* interstitial O near the a-Al2O3/a-InGa3Zn2O8 interface, 1.2 Å into the amorphous Al2O3 from interface 2, bonded to 1 Ga + 1 O + 1 Zn at charge +2, bonded to 2 Al + 1 Zn at charge -2: TASK (remark: one site in one model; one charge is only metastable; the glass itself may hold the carrier; not converged with the cell's size; its depth differs with its charge; the same calculation in HSE06 missed its lab check) +1/0 trap level above the valence band edge of amorphous InGa3Zn2O8 -0.29 eV
* Ir-Ir contact between fcc (111) faces with interfacial F at 3.5 at/nm², stack given from the bottom upwards, close-packed rows parallel, two leads in alignment: PBEsol + Landauer transport (remark: the same calculation in r2SCAN missed its lab check on sharp joins of pure metals; an idealized interface) areal resistance 0.461 fΩ m², mean electron reflectivity 46.6 %, ballistic Landauer conductance per unit area 1.011 ×10¹⁵ S/m²
* amorphous Al2O3 on amorphous InGaZn4O7, O atom (bonded to 2 Al at 1.84 to 1.94 Å and 2 Zn at 2.04 to 2.09 Å; 3.1 Å from the defect's centre; 0.1 Å into the amorphous Al2O3 from the interface) at C on O's site with added H (charge 0; spin moment 1 μB; 1.4 Å into the amorphous InGaZn4O7 from the interface) in a stack: PBEsol ΔSCF on HSE06 geometries (remark: atoms' shifts narrowly missed their lab check; one small model of the interface; the mean of any spin-split line; includes a wider rearrangement of the stack; a lower structure may be missing) change in the same atom's O 1s binding energy on introducing the defect -0.07 eV
* isolated system of one neutral phosphorus atom and one neutral germanium atom, pair potential normalized to the Coulomb repulsion of the bare nuclei, lowest electronic state obtained: scalar-relativistic r2SCAN (remark: not checked against measurements) interatomic screening function at 1.1 Å separation 0.00754, interatomic screening function at 1.2 Å separation 0.00525, interatomic screening function at 1.3 Å separation 0.00347, interatomic screening function at 1.4 Å separation 0.00209, interatomic screening function at 1.5 Å separation 0.00105, interatomic screening function at 1.6 Å separation 0.000287
* the aqueous cleavage of the Ge-S bond of Ge(OH)3-SGeH3 (a cluster model of sulfur-passivated germanium) by OH⁻, 3 further explicit waters, etchant at 1 mol/L, associative path: ωB97M-V/C-PCM//B3LYP-D4 (remark: this method missed its lab check) Gibbs free energy of association of the separated reactants into the reactant complex at 25 °C -18.7 kJ/mol, activation free energy from the separated reactants to the first transition state (Ge–O bond formation) at 25 °C 18.3 kJ/mol, Gibbs energy of the addition intermediate at 25 °C measured from the isolated reactants -11.1 kJ/mol, Gibbs energy of the Ge–S cleavage transition state (TS2) at 25 °C measured from the reactants at infinite separation -16.2 kJ/mol, Gibbs free energy change from the separated reactants to the product complex at 25 °C -39.4 kJ/mol
* the reaction CH3OH* + Cl* → CH3O* + HCl* on Mo(110): RPBE//rev-vdW-DF2 (remark: not checked against measurements) ΔrE for separately adsorbed species 0.98 eV
* amorphous InGaZnO4 of low density (5.24 g/cm³), Ga atom (bonded to 4 O at 1.82 to 1.90 Å), defect-free, quenched sample 1: HSE06 on r2SCAN geometries (remark: such values missed their lab check; a learned potential made the glass; the sign means little, as η is near 1) ⁷¹Ga quadrupole coupling constant (C_Q) -11.3 MHz
* bare TiN(100), MoO2Cl2 adsorbed on a full inhibitor layer of bis(dimethylamino)dimethylsilane (bound by SiMe2(NMe2)2 → SiC4H12N* + C2H6N*; 1.1 per nm²), less one molecule per cell,, 1.78 nm² cell: transition-state theory on rev-vdW-DF2//r2SCAN+rVV10 (remark: not checked against measurements; its electronic state is in doubt; with estimated vibrations) Arrhenius desorption activation energy of the intact molecule at 400 °C 4.34 eV, log10 k_des (k_des in s⁻¹) for desorption of the intact molecule at 250 °C -22.8, log10 k_des (k_des in s⁻¹) for desorption of the intact molecule at 400 °C -13.4, log10 k_des (k_des in s⁻¹) for desorption of the intact molecule at 550 °C -7.5
* Zr in place of Al at the 180° domain wall on (10-10) in wurtzite AlN, the zigzag inversion boundary IDB*, charge +1, one defect per 185 Å² of wall, wall moving held flat: PBEsol on r2SCAN+rVV10 geometries (remark: not checked against measurements; uncorrected for its images' field, which can attract the wall) domain-wall step barrier through the defect, easier direction 5.071 eV, barrier to the wall stepping through the defect in the less favorable direction 5.094 eV, largest overall uphill energy for the domain wall to get past the defect, easier of the two directions 5.644 eV, overall activation energy for the domain wall to cross the defect, harder direction 5.647 eV
* Ta (Im-3m), interstitial H, 108-site supercell: r²SCAN largest eigenvalue of the elastic dipole tensor 3.7 eV
* single tin solute atom on a substitutional site 4.2 Å below the (0001) surface of ruthenium: BEEF-vdW on rescaled rev-vdW-DF2 geometries (remark: the same calculation in rev-vdW-DF2 missed its lab check on pure metals) formation energy of substitutional Sn on the Ru site (relative to bulk solid α-Sn and Ru) 0.71 eV
* tantalum silicide TaSi2 (P6222, No. 180), B(i): r2SCAN + defect scattering theory (remark: not checked against measurements) orientationally averaged specific residual resistivity (dilute limit) 30.2 μΩ cm per at.%, residual resistivity increase per at.% of defects along [100], dilute limit 36.0 μΩ cm per at.%, Δρ0,c per at.% in the dilute limit 18.7 μΩ cm per at.%
* α-GeTe (R3m, No. 160), Cr(Ge): DD-RSH-CAM minimum Cr–Te interatomic distance in charge state 0 2.84 Å, displacement of Cr from the lattice site in charge state 0 0.21 Å, minimum Cr–Te interatomic distance in charge state -1 2.91 Å, displacement of Cr from the lattice site in charge state -1 0.15 Å
* hydrogen interstitial (H_i) in a-In-Ga-Zn-O with In:Ga:Zn = 4:1:1, averaged across sites: HSE06 (relaxed in HSE06) (remark: a learned potential made the glass; probably too shallow; leaves out levels buried in the valence band, so may be too shallow) filled Kohn-Sham defect level of H relative to the conduction band minimum (CBM) in the -1 charge state -1.81 eV
* MgO (Fm-3m), vacancy on O's site, neutral, 1e20 defects/cm³, 300 K, relaxation-time approximation: PBEsol (partly with r2SCAN force constants) + T-matrix and Boltzmann transport (remark: the same calculation in r2SCAN missed its lab check; the change in the bonds probably reaches beyond the atoms calculated; a lower structure may have been missed; this charge state may not be the stable one) phonon frequency f_50 at 50% of the accumulated κph 6.2 THz, phonon mean free path at 50% cumulative thermal conductivity 36 nm
* amorphous SiO2 with one OH group to six Si (modelled as Si36O75H6), one H2 molecule, at one cell's bottleneck, in a ring of 9 Si and 9 O atoms, centred 1.98 Å from the nearest atom of the undisturbed glass, closest contact H to H 2.04 Å: rev-vdW-DF2 on r2SCAN+rVV10 geometries (remark: not checked against measurements; the glass is a bond-switching model) gas permeation barrier, taken as the maximum insertion energy along the easiest path through the glass with respect to the free gas 0.49 eV, diffusion energy barrier ΔE_diff (top of the easiest pathway through the glass, with the lowest-energy site as zero) 0.61 eV